First-principles data

Ti2Mg (Cmcm), on the lattice of Ti2In
functional: r²SCAN
avg. NN distance r_NN: 2.817 Å
Mg-site bond length averaged over the 12 nearest neighbours: 2.985 Å

Zr2NbB6 (P6/mmm)
functional: HSE06
DOS near E_F (about ±0.2 eV): 0.181 states/eV per atom

TiMo3B4 (Pmm2)
functional: HSE06
remark: without LO-TO splitting
highest Γ-point phonon frequency: 697 cm^-1

Sn3S5Te (P31m)
functional: vdW-DF-C09
remark: doubtful: it relaxed to a cell whose proportions differ from the given one's by over 8%
orientationally averaged effective hole mass (harmonic average): 0.548 m_0

GaAl4N2P3 (I-4m2)
functional: LDA
average volume per atom: 15.4 A^3/atom

BaMg2O3 (Immm), P = 12 GPa
functional: PBEsol
calculated E_g^dir: 3.441 eV

Pd3CuSn2 (P4/mmm)
functional: PBEsol+SOC
DOS near E_F (about ±0.2 eV): 0.463 states/eV per atom

CuHfSn (P6_3mc), with the lattice vectors of CuTiSn
functional: r²SCAN
ρ_ab (phonon-limited, 300 K): 62.96 μΩ·cm
c-axis ρ_e-ph at 300 K: 14.41 μΩ·cm
electron-phonon coupling constant λ: 0.307
electronic mean free path ℓ at 300 K: 8.558 nm

SrHOI (P6_3mc), -1% equibiaxial strain in (0001)
functional: r²SCAN
static dielectric constant κ: 6.8

RbK2LaBr6 (R3), with the lattice vectors of RbK2LaI6
functional: HSE06
calculated E_g^dir: 5.405 eV

ZrNiCuAl (P-3m1)
functional: r²SCAN
ρ_ab (phonon-limited, 300 K): 23.55 μΩ·cm
c-axis ρ_e-ph at 300 K: 55.78 μΩ·cm
electron-phonon coupling constant λ: 0.288
electronic mean free path ℓ at 300 K: 6.151 nm

FeN2 (iron pernitride) (Pnnm)
functional: r²SCAN
remark: doubtful: it relaxed to a cell whose proportions differ from the given one's by over 8%
lowest zone-centre optic mode frequency (negative when imaginary): 160.2 cm^-1

Y2SnN (R-3m)
functional: r²SCAN
enthalpy of formation: -1.32 eV per atom

MgSb4O8 (P-1)
functional: OFR2
conduction-band effective mass: 1.14 m_0

SnCu (R-3m)
functional: HSE06
DOS near E_F (about ±0.2 eV): 0.302 states/eV per atom

SnGe2 (P-3m1), -1% equibiaxial strain in (0001)
functional: PBEsol
average volume per atom: 26.3 A^3/atom